Simulation summary

adsorbed Au monomer on compressively strained Al(111) (1.5%, biaxial)
functional: transition-state theory on PBEsol with r²SCAN+rVV10's prefactor
remark: not checked against measurements; only a scale, as the barrier is under 3 kT
rate constant k_hop(100 °C) per path, easiest direction: 7.2e+10 s⁻¹
rate constant k_hop(250 °C) per path, easiest direction: 1.7e+11 s⁻¹
rate constant k_hop(400 °C) per path, easiest direction: 2.7e+11 s⁻¹

a single Nb adatom on monolayer 1T-HfS2
functional: transition-state theory on r²SCAN+rVV10
remark: this method missed its lab check on barriers; may depend on the cell and k-mesh
rate constant k_hop(25 °C) per path, easiest direction: 6.8e-10 s⁻¹
rate constant k_hop(100 °C) per path, easiest direction: 1.7e-05 s⁻¹
rate constant k_hop(250 °C) per path, easiest direction: 1.9 s⁻¹
rate constant k_hop(400 °C) per path, easiest direction: 1100 s⁻¹

isolated Co adatom on Ru(0001) whose top layer contains Ga at a fraction of 1/4
functional: transition-state theory on RPBE with PBEsol's prefactor
remark: not checked against measurements; the added element's arrangement is assumed
rate constant k_hop(25 °C) per path, easiest direction: 2200 s⁻¹
rate constant k_hop(100 °C) per path, easiest direction: 150000 s⁻¹
rate constant k_hop(250 °C) per path, easiest direction: 1.9e+07 s⁻¹
rate constant k_hop(400 °C) per path, easiest direction: 2.8e+08 s⁻¹

a single Ni adatom on Rh(111) under 1.5% of biaxial tension
functional: transition-state theory on r²SCAN+rVV10 with PBEsol's prefactor
remark: not checked against measurements; the slab's magnetism may be an artefact
rate constant k_hop(25 °C) per path, easiest direction: 8.4e+08 s⁻¹
rate constant k_hop(100 °C) per path, easiest direction: 4.3e+09 s⁻¹
rate constant k_hop(250 °C) per path, easiest direction: 2.7e+10 s⁻¹
rate constant k_hop(400 °C) per path, easiest direction: 7.6e+10 s⁻¹

lone Ag ad-atom on Ir(110)
functional: transition-state theory on RPBE with PBEsol's prefactor
remark: the same calculation in r2SCAN+rVV10 missed its lab check on barriers
rate constant k_hop(25 °C) per path, easiest direction: 2e+06 s⁻¹
rate constant k_hop(100 °C) per path, easiest direction: 3.2e+07 s⁻¹
rate constant k_hop(250 °C) per path, easiest direction: 7.7e+08 s⁻¹
rate constant k_hop(400 °C) per path, easiest direction: 4.5e+09 s⁻¹

isolated nickel adatom on the (111) surface of gold subjected to 1.5% tensile biaxial strain
functional: transition-state theory on RPBE with r²SCAN+rVV10's prefactor
remark: not checked against measurements; only a scale, as the barrier is under 3 kT
rate constant k_hop(250 °C) per path, easiest direction: 2.6e+11 s⁻¹
rate constant k_hop(400 °C) per path, easiest direction: 4.7e+11 s⁻¹

single Hf adatom on bare Ti-terminated TiN(111)
functional: transition-state theory on r²SCAN+rVV10 with rev-vdW-DF2's prefactor
remark: this method missed its lab check on barriers; the search for paths was incomplete; a saddle lies slightly off the traced path; the program warned about an electronic state; the slab's magnetism may be an artefact
rate constant k_hop(25 °C) per path, easiest direction: 7e+08 s⁻¹
rate constant k_hop(100 °C) per path, easiest direction: 3.1e+09 s⁻¹
rate constant k_hop(250 °C) per path, easiest direction: 1.7e+10 s⁻¹
rate constant k_hop(400 °C) per path, easiest direction: 4.3e+10 s⁻¹

isolated W adatom on Ta(110) whose top layer contains Ti at a fraction of 1/4
functional: transition-state theory on RPBE with PBEsol's prefactor
remark: not checked against measurements; the added element's arrangement is assumed
rate constant k_hop(25 °C) per path, easiest direction: 0.019 s⁻¹
rate constant k_hop(100 °C) per path, easiest direction: 12 s⁻¹
rate constant k_hop(250 °C) per path, easiest direction: 20000 s⁻¹
rate constant k_hop(400 °C) per path, easiest direction: 1.2e+06 s⁻¹

lone Pb ad-atom on Hf(0001)
functional: transition-state theory on r²SCAN+rVV10 with PBEsol's prefactor
remark: this method missed its lab check on barriers; the slab's magnetism may be an artefact
rate constant k_hop(25 °C) per path, easiest direction: 2.2e+09 s⁻¹
rate constant k_hop(100 °C) per path, easiest direction: 7.7e+09 s⁻¹
rate constant k_hop(250 °C) per path, easiest direction: 3.3e+10 s⁻¹

a single V adatom on Si(111), with one F on each top Si atom
functional: transition-state theory on rev-vdW-DF2 with r²SCAN+rVV10's prefactor
remark: the same calculation in r2SCAN+rVV10 missed its lab check on barriers; an idealized termination
rate constant k_hop(25 °C) per path, easiest direction: 5.9e+10 s⁻¹
rate constant k_hop(100 °C) per path, easiest direction: 1.4e+11 s⁻¹

a single N adatom on W(211)
functional: transition-state theory on PBEsol
remark: the same calculation in r2SCAN+rVV10 missed its lab check on barriers
rate constant k_hop(25 °C) per path, easiest direction: 0.12 s⁻¹
rate constant k_hop(100 °C) per path, easiest direction: 75 s⁻¹
rate constant k_hop(250 °C) per path, easiest direction: 120000 s⁻¹
rate constant k_hop(400 °C) per path, easiest direction: 6.9e+06 s⁻¹

a single Pt adatom on Ag(111) under 1.5% of biaxial compression
functional: transition-state theory on r²SCAN+rVV10
remark: not checked against measurements; only a scale, as the barrier is under 3 kT
rate constant k_hop(25 °C) per path, easiest direction: 3.3e+11 s⁻¹
rate constant k_hop(100 °C) per path, easiest direction: 4.6e+11 s⁻¹
rate constant k_hop(250 °C) per path, easiest direction: 6.8e+11 s⁻¹
rate constant k_hop(400 °C) per path, easiest direction: 8.5e+11 s⁻¹

one gold atom adsorbed on a 1T-phase ZrS2 monolayer
functional: transition-state theory on PBEsol with r²SCAN+rVV10's prefactor
remark: the same calculation in r2SCAN+rVV10 missed its lab check on barriers
rate constant k_hop(25 °C) per path, easiest direction: 1.2e+06 s⁻¹
rate constant k_hop(100 °C) per path, easiest direction: 2.2e+07 s⁻¹
rate constant k_hop(250 °C) per path, easiest direction: 5.6e+08 s⁻¹
rate constant k_hop(400 °C) per path, easiest direction: 3.4e+09 s⁻¹

lone Sn ad-atom on Nb(110)
functional: transition-state theory on PBEsol with r²SCAN+rVV10's prefactor
remark: the same calculation in r2SCAN+rVV10 missed its lab check on barriers
rate constant k_hop(25 °C) per path, easiest direction: 3e+07 s⁻¹
rate constant k_hop(100 °C) per path, easiest direction: 2.7e+08 s⁻¹
rate constant k_hop(250 °C) per path, easiest direction: 3.1e+09 s⁻¹
rate constant k_hop(400 °C) per path, easiest direction: 1.2e+10 s⁻¹

a single Ni adatom on bare α-Al2O3(0001)
functional: transition-state theory on r²SCAN+rVV10
remark: this method missed its lab check on barriers; functionals disagree on its spin
rate constant k_hop(25 °C) per path, easiest direction: 220000 s⁻¹
rate constant k_hop(100 °C) per path, easiest direction: 6.5e+06 s⁻¹
rate constant k_hop(250 °C) per path, easiest direction: 3.1e+08 s⁻¹
rate constant k_hop(400 °C) per path, easiest direction: 2.6e+09 s⁻¹

one oxygen atom adsorbed on a 1T-phase PtS2 monolayer
functional: transition-state theory on PBEsol
remark: the same calculation in r2SCAN+rVV10 missed its lab check on barriers; the prefactor is assumed, and may be tenfold off
rate constant k_hop(25 °C) per path, easiest direction: 1.2e-26 s⁻¹
rate constant k_hop(100 °C) per path, easiest direction: 8.9e-19 s⁻¹
rate constant k_hop(250 °C) per path, easiest direction: 9.3e-10 s⁻¹
rate constant k_hop(400 °C) per path, easiest direction: 9.9e-05 s⁻¹

single F adatom on bare CoSi2(111), ending in a Si-Co-Si trilayer
functional: transition-state theory on RPBE with r²SCAN+rVV10's prefactor
remark: the same calculation in r2SCAN+rVV10 missed its lab check on barriers
rate constant k_hop(25 °C) per path, easiest direction: 1.1e-06 s⁻¹
rate constant k_hop(100 °C) per path, easiest direction: 0.0060 s⁻¹
rate constant k_hop(250 °C) per path, easiest direction: 110 s⁻¹
rate constant k_hop(400 °C) per path, easiest direction: 27000 s⁻¹

isolated Hf adatom on an h-BN monolayer
functional: transition-state theory on HSE06//r²SCAN+rVV10 with r²SCAN+rVV10's prefactor
remark: the same calculation in r2SCAN+rVV10 missed its lab check on barriers
rate constant k_hop(25 °C) per path, easiest direction: 7.2e+10 s⁻¹

a single Bi adatom on Cu(100)
functional: transition-state theory on PBEsol with r²SCAN+rVV10's prefactor
remark: the same calculation in r2SCAN+rVV10 missed its lab check on barriers
rate constant k_hop(25 °C) per path, easiest direction: 710 s⁻¹
rate constant k_hop(100 °C) per path, easiest direction: 54000 s⁻¹
rate constant k_hop(250 °C) per path, easiest direction: 7.7e+06 s⁻¹
rate constant k_hop(400 °C) per path, easiest direction: 1.2e+08 s⁻¹

a single Mo adatom on Pt(111) with a quarter monolayer of Cl
functional: transition-state theory on r²SCAN+rVV10
remark: not checked against measurements; it has partly or wholly broken a bond of the surface; the program warned about an electronic state; the slab's magnetism may be an artefact; the clean slab's structure differs between functionals; the added element's arrangement is assumed; the prefactor is assumed, and may be tenfold off
rate constant k_hop(25 °C) per path, easiest direction: 320000 s⁻¹
rate constant k_hop(100 °C) per path, easiest direction: 1.2e+07 s⁻¹
rate constant k_hop(250 °C) per path, easiest direction: 7.7e+08 s⁻¹
rate constant k_hop(400 °C) per path, easiest direction: 8.3e+09 s⁻¹

isolated H adatom on the clean (010) surface of NiSi (space group Pnma, shortest axis b)
functional: transition-state theory on RPBE with r²SCAN+rVV10's prefactor
remark: the same calculation in r2SCAN+rVV10 missed its lab check on barriers; probably depends on the cell's size; the thin slab distorts; the surface is metastable, as it has a lower form
rate constant k_hop(25 °C) per path, easiest direction: 90 s⁻¹
rate constant k_hop(100 °C) per path, easiest direction: 15000 s⁻¹
rate constant k_hop(250 °C) per path, easiest direction: 5.6e+06 s⁻¹
rate constant k_hop(400 °C) per path, easiest direction: 1.5e+08 s⁻¹

isolated B adatom on the bare MgO(100) surface
functional: transition-state theory on r²SCAN+rVV10
remark: this method missed its lab check on barriers
rate constant k_hop(25 °C) per path, easiest direction: 1.5e-09 s⁻¹
rate constant k_hop(100 °C) per path, easiest direction: 3.5e-05 s⁻¹
rate constant k_hop(250 °C) per path, easiest direction: 3.5 s⁻¹
rate constant k_hop(400 °C) per path, easiest direction: 2100 s⁻¹

a single Ag adatom on Mg(0001)
functional: transition-state theory on PBEsol with r²SCAN+rVV10's prefactor
remark: the same calculation in r2SCAN+rVV10 missed its lab check on barriers; only a scale, as the barrier is under 3 kT
rate constant k_hop(25 °C) per path, easiest direction: 7.4e+11 s⁻¹
rate constant k_hop(100 °C) per path, easiest direction: 8.3e+11 s⁻¹
rate constant k_hop(250 °C) per path, easiest direction: 9.5e+11 s⁻¹
rate constant k_hop(400 °C) per path, easiest direction: 1e+12 s⁻¹

single Sn atom adsorbed on monolayer WSe2
functional: transition-state theory on HSE06//r²SCAN+rVV10 with r²SCAN+rVV10's prefactor
remark: the same calculation in r2SCAN+rVV10 missed its lab check on barriers
rate constant k_hop(25 °C) per path, easiest direction: 1.2e+06 s⁻¹
rate constant k_hop(100 °C) per path, easiest direction: 1.5e+07 s⁻¹
rate constant k_hop(250 °C) per path, easiest direction: 2.8e+08 s⁻¹
rate constant k_hop(400 °C) per path, easiest direction: 1.4e+09 s⁻¹

lone Mg ad-atom on Pd(111)
functional: transition-state theory on r²SCAN+rVV10 with PBEsol's prefactor
remark: this method missed its lab check on barriers; the slab's magnetism may be an artefact
rate constant k_hop(25 °C) per path, easiest direction: 8.7e+10 s⁻¹

lone Bi ad-atom on Zr(0001)
functional: transition-state theory on RPBE with PBEsol's prefactor
remark: the same calculation in r2SCAN+rVV10 missed its lab check on barriers; the program warned about an electronic state; the slab's magnetism may be an artefact; only a scale, as the barrier is under 3 kT
rate constant k_hop(25 °C) per path, easiest direction: 4.3e+11 s⁻¹
rate constant k_hop(100 °C) per path, easiest direction: 5.5e+11 s⁻¹
rate constant k_hop(250 °C) per path, easiest direction: 7.3e+11 s⁻¹
rate constant k_hop(400 °C) per path, easiest direction: 8.5e+11 s⁻¹

one In atom adsorbed on θ-TaN(0001) with NH occupying every site of the next N layer
functional: transition-state theory on rev-vdW-DF2
remark: the same calculation in r2SCAN+rVV10 missed its lab check on barriers; an idealized termination
rate constant k_hop(25 °C) per path, easiest direction: 4.2e+10 s⁻¹
rate constant k_hop(100 °C) per path, easiest direction: 9.2e+10 s⁻¹

adsorbed Mn monomer on compressively strained Ti(0001) (1.5%, biaxial)
functional: transition-state theory on PBEsol
remark: not checked against measurements; the adatom is metastable, as it's lower once it enters or rearranges the surface; a lower route may have been missed; the program warned about an electronic state; functionals disagree on its spin; only a scale, as the barrier is under 3 kT
rate constant k_hop(250 °C) per path, easiest direction: 3.2e+11 s⁻¹
rate constant k_hop(400 °C) per path, easiest direction: 5.9e+11 s⁻¹

a single Ag adatom on bare wurtzite ZnO(10-10)
functional: transition-state theory on HSE06//r²SCAN+rVV10 with r²SCAN+rVV10's prefactor
remark: the same calculation in r2SCAN+rVV10 missed its lab check on barriers; only a scale, as the barrier is under 3 kT
rate constant k_hop(250 °C) per path, easiest direction: 6.1e+10 s⁻¹
rate constant k_hop(400 °C) per path, easiest direction: 1.1e+11 s⁻¹

a single Pt adatom on bare ZrN(100)
functional: transition-state theory on rev-vdW-DF2 with r²SCAN+rVV10's prefactor
remark: the same calculation in r2SCAN+rVV10 missed its lab check on barriers; the program warned about an electronic state
rate constant k_hop(25 °C) per path, easiest direction: 4.1e+08 s⁻¹
rate constant k_hop(100 °C) per path, easiest direction: 2.1e+09 s⁻¹
rate constant k_hop(250 °C) per path, easiest direction: 1.4e+10 s⁻¹
rate constant k_hop(400 °C) per path, easiest direction: 3.8e+10 s⁻¹

a single Zn adatom on monolayer MoTe2
functional: transition-state theory on r²SCAN+rVV10
remark: this method missed its lab check on barriers; only a scale, as the barrier is under 3 kT
rate constant k_hop(25 °C) per path, easiest direction: 2.3e+11 s⁻¹
rate constant k_hop(100 °C) per path, easiest direction: 3e+11 s⁻¹
rate constant k_hop(250 °C) per path, easiest direction: 4.2e+11 s⁻¹
rate constant k_hop(400 °C) per path, easiest direction: 5e+11 s⁻¹

lone phosphorus adatom on the bare (-111) facet of monoclinic-phase HfO2
functional: transition-state theory on r²SCAN+rVV10
remark: this method missed its lab check on barriers
rate constant k_hop(25 °C) per path, easiest direction: 1.1e-10 s⁻¹
rate constant k_hop(100 °C) per path, easiest direction: 3.8e-06 s⁻¹
rate constant k_hop(250 °C) per path, easiest direction: 0.59 s⁻¹
rate constant k_hop(400 °C) per path, easiest direction: 440 s⁻¹